Calculated properties

C2H5 adsorbed on the TiSi2 (131) facet terminated by silicon and titanium (C54 structure, a axis shortest, c axis longest) by r²SCAN+rVV10//rev-vdW-DF2 (remark: the same calculation in rev-vdW-DF2 missed its lab check) → ΔE_form (ref. CH4(g) and H2(g)) 0.67 eV
interstitial O defect in the near-interface region of a SiO2/4H-SiC(1-100) stack, 0.1 Å into the amorphous SiO2 from interface 2, bonded to 1 C + 2 Si at charge +2, bonded to 2 Si at charge -2, Fermi level at the VBM of 4H-SiC, against O2 molecules by DFT-HSE06 (remark: one site in one model; its rebonding leaves an atom further out short of a bond; its depth differs with its charge; not checked against measurements) → defect formation energy E_f for q = -1 2.12 eV, defect formation energy E_f for q = -2 4.28 eV
adsorbed CH3CH2O on Mo(110) with preadsorbed CH2CHCHCH2 at 1.8 per nm², 1.12 nm² cell by r²SCAN+rVV10//rev-vdW-DF2 (remark: the same calculation in rev-vdW-DF2 missed its lab check on clean surfaces; the layer has a lower arrangement that the search missed) → formation energy relative to CH4(g), H2O(g) and H2(g) -0.03 eV, shift in adsorption energy vs. the clean surface (positive if weaker) 0.11 eV
adsorbed CH3CH2O on Ir(111) with preadsorbed PF3 at 2.9 per nm², 1.03 nm² cell by optB88-vdW//rev-vdW-DF2 (remark: the same calculation in rev-vdW-DF2 missed its lab check on clean surfaces) → formation energy relative to CH4(g), H2O(g) and H2(g) 1.35 eV, shift in adsorption energy vs. the clean surface (positive if weaker) -0.05 eV
O vacancy near the Al2O3/In-terminated InAs(001) interface, 0.2 Å into the InAs from interface 2, the lower cation-terminated (001) face of InAs against Al2O3, at a site bonded to 1 Al + 2 In, Fermi level at the VBM of InAs, against O2 molecules by DFT-HSE06 (remark: one site in one model; not checked against measurements) → defect formation energy E_f for q = 0 2.89 eV
In vacancy near the In-terminated InAs(001)/HfO2 interface, 3.5 Å into the InAs from interface 2, the lower cation-terminated (001) face of InAs against HfO2, at a site bonded to 4 As, Fermi level at the VBM of InAs, against tetragonal In by HISS (remark: one site in one model; the defect moves or rebonds away from this site; a hybrid's energy for a metal is a doubtful reference; not checked against measurements) → defect formation energy E_f for q = +1 2.20 eV
O vacancy close to the SiO2/Al0.25Ga0.75N interface for the two polar orientations of Al0.25Ga0.75N, 2.7 Å into the amorphous SiO2 from interface 2, the N face, (000-1), of Al0.25Ga0.75N against SiO2, at a site bonded to 2 Si, Fermi level at the VBM of Al0.25Ga0.75N, against O2 molecules by DFT-r2SCAN (remark: one site in one model; not checked against measurements) → defect formation energy E_f for q = 0 5.88 eV
cyclo[C(CH3)(O)CHCHCHCH]* on Rh(100) by optB88-vdW//rev-vdW-DF2 (remark: the same calculation in rev-vdW-DF2 missed its lab check) → formation energy relative to CH4(g), H2O(g) and H2(g) 4.56 eV